Calculated properties

V_O in a-In-Ga-Zn-O (In:Ga:Zn = 1:2:1), 171-atom supercell, sample 8 | DFT (r2SCAN) (remark: a learned potential made the glass; not checked against measurements; corrected for the glass's own relaxation) | percolation barrier for migration, referenced to the deepest site, charge +2: 1.30 eV
interstitial H in a non-crystalline In-Ga-Zn mixed oxide (In:Ga:Zn = 1:3:6 by moles of metal), 154-atom supercell, sample 8 | DD-PBE0 (remark: a learned potential made the glass; the activation energy is too high, to judge by measurements) | percolation barrier for migration, referenced to the deepest site, charge +1: 1.29 eV
amorphous gallium zinc oxide (Ga:Zn = 5:1 in atomic ratio) with interstitial hydrogen, 174-atom supercell, sample 5 | hybrid DFT (HSE06) (remark: a learned potential made the glass; the activation energy is too high, to judge by measurements) | percolation barrier for migration, referenced to the deepest site, charge +1: 1.16 eV
V_O in a-InGaZnO$_{4}$ (cooling rate 3 K/ps), 168-atom supercell, sample 4 | DD-PBE0 (remark: a learned potential made the glass; not checked against measurements) | percolation barrier for migration, referenced to the deepest site, charge +2: 2.11 eV
V_O in a-In-Ga-Zn-O (In:Ga:Zn = 1:1:4), 156-atom supercell, sample 5 | DFT (r2SCAN) (remark: a learned potential made the glass; not checked against measurements; corrected for the glass's own relaxation) | percolation barrier for migration, referenced to the deepest site, charge +2: 1.27 eV
amorphous gallium zinc oxide (Ga:Zn = 1:2 in atomic ratio) with interstitial hydrogen, 156-atom supercell, sample 2 | HISS (remark: a learned potential made the glass; the activation energy is too high, to judge by measurements) | percolation barrier for migration, referenced to the deepest site, charge +1: 1.70 eV
amorphous indium zinc oxide (In:Zn = 1:1 in atomic ratio) with interstitial hydrogen, 162-atom supercell, sample 6 | DFT (r2SCAN) (remark: a learned potential made the glass; the activation energy is too high, to judge by measurements) | percolation barrier for migration, referenced to the deepest site, charge +1: 1.18 eV
interstitial H in a non-crystalline In-Ga-Zn mixed oxide (In:Ga:Zn = 2:2:1 by moles of metal), 168-atom supercell, sample 8 | HISS (remark: a learned potential made the glass; the activation energy is too high, to judge by measurements) | percolation barrier for migration, referenced to the deepest site, charge +1: 1.34 eV